Simulation summary

With r²SCAN, we obtain for a (10-10) slab of MgScGa in P-62m (6.0 Å film) an E$_{vac}$ − E$_F$ of 3.13 eV. With HSE, we obtain for La5NO2SeS3 in Cm a calculated energy gap of 2.27 eV. With GGA-PBEsol, we obtain for a substitutional Ta dopant in hcp Ru (1 in 36) a density of states within about 0.4 eV of the Fermi energy of 0.806 states/eV per atom. With GGA-PBEsol, we obtain for a (10-11) slab of Pt$_2$PdIn$_4$ (about 7 Å thick (on the ordered crystal's own axes), with Mg for the outermost In) (remark: doubtful) a density of states within about 0.2 eV of the Fermi energy of 0.405 states/eV per atom. Calculations on Cs$_4$Pb$_4$I$_7$Cl$_5$ in Pm with GGA-PBEsol yield an E$_{mix}$ (ref. CsPbI$_3$ and CsPbCl$_3$, both Pnma) of 27.13 meV atom⁻¹. Calculations on K$_4$Pt$_2$TeSe$_3$ in Cm with r²SCAN yield a V/N of 28.5 Å³ per atom. Calculations on a neutral Mg vacancy in MgScAu$_4$Al$_2$ in R-3m (32-atom cell) with HSE yield a density of states within about 0.4 eV of the Fermi energy of 0.319 states/eV per atom. Calculations on a neutral F vacancy (site 4 of 4) in TlCdZrF7 in Cmcm (40-atom cell) with r²SCAN (remark: doubtful: a label or description may not fit the structure that was computed) yield an average displacement of first-nearest-neighbor atoms away from the defect site of -0.563 Å and a largest displacement of a host atom of 2.539 Å. With r²SCAN-L, we obtain for a (010) slab of V$_5$Ge in Cmmm (18.4 Å film) an E$_{vac}$ − E$_F$ of 4.86 eV. Calculations on the (110) surface of Ta3Pt4 in I4/mmm (11.9 Å film) with r²SCAN yield a mean distance to the closest neighbouring atom of 2.651 Å, a film thickness t from the outermost nuclear positions of 9.549 Å and a closest atom–atom distance of 2.593 Å. Calculations on Pt replacing Ir in La$_2$Ir$_2$Ni in C2/m (1 in 12) with r²SCAN+rVV10 (remark: doubtful: it includes the strain energy of another functional's geometry) yield a substitutional energy of -0.79 eV. Calculations on Si replacing Cu in Cu$_2$GeS$_3$ in Imm2 (10% Si) with r²SCAN yield a density of states within about 0.4 eV of the Fermi energy of 0.167 states/eV per atom. With HSE12s+SOC, we obtain for NaAuSe$_2$ in P2$_1$/c a calculated energy gap of 1.52 eV. Calculations on P replacing O in scheelite-type CaMoO$_4$ (1 in 16) with r²SCAN yield a substitutional energy of 6.57 eV. Calculations on a (010) slab of α-LiN$_3$ (9.9 Å film) with GGA-PBEsol yield a calculated minimum direct energy gap of 3.822 eV. Calculations on WNi5PtCu5 in Cm with r²SCAN yield a V/N of 11.7 Å³ per atom. With r²SCAN, we obtain for MgNiO$_3$ in R-3 a lattice parameter a of 4.883 Å, a unit-cell parameter c of 13.49 Å, a theoretical density of 4.687 g/cm³, a mean distance to the closest neighbouring atom of 1.888 Å and an avg. distance from Ni to its 6 NNs of 1.872 Å. With TM, we obtain for Hg substituting for B in RbZn2BO3Cl2 in R32 (1 in 4) a net magnetic moment of the simulation cell (spin only) of 1 Bohr magnetons and a highest spin magnetic moment among all atomic sites of 0.424 Bohr magnetons. Calculations on a (11-20) slab of Hf$_4$C$_2$SiGe in P-6m2 (8.1 Å film) with r²SCAN+D3(BJ) yield a density of states within about 0.2 eV of the Fermi energy of 0.460 states/eV per atom. With GGA-PBEsol, we obtain for neutral antisite Si on the Au sublattice (site 4 of 4) in Ca$_3$Au$_8$Si$_3$ in P-1 (28-atom cell) an average displacement of first-nearest-neighbor atoms away from the defect site of -0.028 Å and a largest displacement of a host atom of 0.142 Å. Calculations on a (010) slab of FrNa$_2$Bi in Pmmn (7.6 Å film) with MS-B86bl yield a conduction band minimum below the vacuum level of 2.17 eV. Calculations on a neutral Al vacancy in PuAl3 in Pm-3m (32-atom cell) with HSE12 (remark: not the ground state) yield a density of states within about 0.4 eV of the Fermi energy of 0.296 states/eV per atom, a degree of spin polarisation around E$_F$ of -6.97 %, a net magnetic moment of the simulation cell (spin only) of 41.79 Bohr magnetons and a highest spin magnetic moment among all atomic sites of 4.793 Bohr magnetons. Calculations on a neutral Pt vacancy (4-fold site) in Y$_2$Pt$_3$CuGe$_4$ in P-4m2 (30-atom cell, from the pure elements) with HSE (remark: doubtful: it includes the strain energy of another functional's geometry) yield an E$_f$ of 2.43 eV. With HISS, we obtain for moncheite (PtTe$_2$) a density of states within about 0.4 eV of the Fermi energy of 0.269 states/eV per atom. Calculations on a (0001) slab of SnNi$_2$Se$_3$ in P-3m1 (5.1 Å film) with PBEsol+DMFT yield a calculated energy gap of 0.00 eV. With GGA-PBEsol, we obtain for neutral antisite Cu on the Au sublattice (next to 1 Cu, 1 Ni and 6 Sn) in Ni$_2$Au$_3$CuSn$_6$ in P-3m1 (36-atom cell, from the pure elements) an E$_f$ of 0.46 eV. Calculations on a (11-20) slab of Zr$_4$ZnGaC$_2$ in P-6m2 (6.6 Å film) with HSE yield a calculated energy gap of 0.00 eV. Calculations on the (110) surface of Cd2ZnSe3 in Cmc21 (12.3 Å film) with GAM yield an E$_{vac}$ − E$_{VBM}$ of 5.67 eV. Calculations on a neutral Al vacancy (site 4 of 4) in CdAl$_4$P$_4$Se in R3m (40-atom cell) with WC yield a net magnetic moment of the simulation cell (spin only) of 1 Bohr magnetons and a highest spin magnetic moment among all atomic sites of 0.246 Bohr magnetons. With r²SCAN, we obtain for Hf$_3$TiMn$_3$Ir in Pmmm (remark: doubtful) a net spin moment of 0.21 Bohr magnetons per atom. Calculations on a (110) slab of YRhPdZn in F-43m (4.5 Å film) with r²SCAN yield an E$_{vac}$ − E$_F$ of 3.35 eV. Calculations on Ba$_2$Pd$_6$GaAs in R-3m with GGA-PBEsol (remark: without LO-TO splitting) yield a highest optical phonon frequency at Γ of 289 1/cm.